Computed values

With hybrid DFT (HSE06), we obtain for KLaGeF6 (P3) a cell volume per atom of 16.0 Å³ per atom.
Calculations on ScInTe2 (P63/mmc) with MACE-MPA-0 (machine-learned potential) yield a second-order elastic constant C$_{44}$ of 20.14 GPa, a ν$_{H}$ of 0.223, a polycrystalline longitudinal sound velocity of 3.117 km s⁻¹, an isotropic aggregate V$_{S}$ of 1.860 km s⁻¹ and a Debye temperature Θ$_{D}$ from the average sound velocity of 194.8 K.
With hybrid DFT (HSE06), we obtain for stannite Cu$_{2}$CdGeTe$_{4}$ a theoretical VBM–CBM gap of 0.67 eV.
With PET-MAD-S 1.6 (machine-learned potential), we obtain for Ag2 Al2 Mg1 (#12) (+3.6% isotropic strain within the (001) plane) a cell volume per atom of 18.1 Å³ per atom.
With DFT-PBEsol, we obtain for Pt1 Ru1 (#129) an a of 2.700 Å, a c of 7.777 Å, a theoretical density of 17.36 g/cc and a mean nearest-neighbour (NN) spacing of 2.643 Å.
Calculations on Mo1 Pt4 W1 (#123) (ε_[001] = +1.6%, uniaxial) with TPSS (remark: doubtful) yield a strain energy E$_{s}$ of 3.726 meV per atom.
Calculations on Au1 Hf1 Zr2 (#123) with MS-B86bl yield a formation energy per atom of -0.37 eV/atom.
With hybrid DFT (HSE06), we obtain for IrGe2 (I4/mcm) a formation energy per atom of -0.24 eV/atom.